Formula  Space group  Case  Theory  Quadrupolar coupling constant CQ of ¹¹⁵In [MHz]  Asymmetry of the EFG tensor  ∫(ρ↑ − ρ↓) dV over the atom's Voronoi cell [electrons]  s-orbital spin population in the atom's PAW sphere [electrons]  Np↑ − Np↓ in the atom's PAW sphere [electrons]
IGZO  No. 10  interstitial N, Ga and Zn ordered in rows, charge +2, spin 1/2, about Cs symmetry, nucleus: In with 6 O at 2.09 to 2.43 Å and 1 N at 2.20 Å, 2.2 Å from the atom with the most spin  HSE06  -152  0.76  -0.003  -0.003  -0.005